NbMoPt<sub>6</sub> (P4/mmm), biaxial ε<sub>∥</sub> = -1.5%, (001) plane by GGA-PBEsol → cell length a 3.880 Å, lattice parameter c 8.006 Å, D<sub>calc</sub> 18.72 g/cm^3, mean NN distance 2.744 Å, minimum first-shell distance around Nb 2.744 Å, longest Nb–X distance (X = first-shell neighbor) 2.787 Å
FeCoPd<sub>6</sub> (P4/mmm), under 10 GPa by GGA-PBEsol → cell length a 3.755 Å, lattice parameter c 7.525 Å, D<sub>calc</sub> 11.79 g/cm^3, mean NN distance 2.655 Å, minimum first-shell distance around Co 2.655 Å, longest Co–X distance (X = first-shell neighbor) 2.655 Å
MnFeGe (Pmmn), at 8 GPa by r²SCAN → cell length a 3.052 Å, length of lattice vector b 3.828 Å, lattice parameter c 6.499 Å, D<sub>calc</sub> 8.024 g/cm^3, mean NN distance 2.412 Å, minimum first-shell distance around Mn 2.423 Å
ZrSn3S5Te3 (P3m1), at 1.5 GPa by r2SCAN+D3(BJ) → cell length a 3.773 Å, lattice parameter c 24.44 Å, D<sub>calc</sub> 5.458 g/cm^3, mean NN distance 2.663 Å, minimum first-shell distance around Zr 2.543 Å, longest Zr–X distance (X = first-shell neighbor) 2.543 Å
Ga<sub>2</sub>Al<sub>4</sub>Sb<sub>3</sub>As<sub>3</sub> (P3m1) by r²SCAN → cell length a 4.170 Å, lattice parameter c 20.67 Å, D<sub>calc</sub> 4.468 g/cm^3, mean NN distance 2.525 Å
InGaAl4Sb4As2 (No. 8) by HSE06 → cell length a 22.31 Å, length of lattice vector b 4.285 Å, lattice parameter c 7.444 Å, D<sub>calc</sub> 4.600 g/cm^3, mean NN distance 2.572 Å, angle between the a and c axes of the conventional cell 109.5 deg
Zr<sub>8</sub>Pt<sub>4</sub>Zn<sub>3</sub>Hg (Immm), biaxial ε<sub>∥</sub> = -1.5%, (001) plane by r²SCAN → cell length a 6.279 Å, length of lattice vector b 7.862 Å, lattice parameter c 12.05 Å, D<sub>calc</sub> 10.65 g/cm^3, mean NN distance 2.873 Å, minimum first-shell distance around Pt 2.842 Å
MgS2 (R-3m) by r²SCAN → cell length a 3.934 Å, lattice parameter c 13.69 Å, D<sub>calc</sub> 2.401 g/cm^3, mean NN distance 2.250 Å